Calculations on Br atom transfer from adsorbed TiBr$_4$ to the Si-terminated C54-TiSi$_2$(111) surface, leaving TiBr$_3$* with rev-vdW-DF2 yield a Ti-Br distance in the transition state (breaking bond) of 3.61 Å, a magnitude of the transition state's imaginary frequency (rigid slab) of 22 cm-1, a net Bader charge on the adsorbate in the transition state of -0.65 e and a zero-point correction to the forward barrier of -0.01 eV.